Computed values

NH<sub>2</sub>- and NH-covered beta-phase Si<sub>3</sub>N<sub>4</sub>(0001) (6.0 and 6.0 per nm², respectively), surface N atom (bonded to 2 H and Si, and to Al of the adsorbate; donating 2 H bonds to N; 0.1 Å below the adsorbate-free surface's top heavy atom) beside intact adsorbed AlCl3, adsorbate coverage of 0.67 per nm²; HSE06 ΔSCF on r²SCAN+rVV10 geometries (remark: its lab check passed, but had no case like this); binding energy E<sub>b</sub> of the nitrogen 1s level with respect to the vacuum level of the surface without adsorbates (calibrated to one measured line): 403.07 eV; nitrogen 1s core-electron binding energy shift (ΔCEBE) from the same level in the substrate: 2.64 eV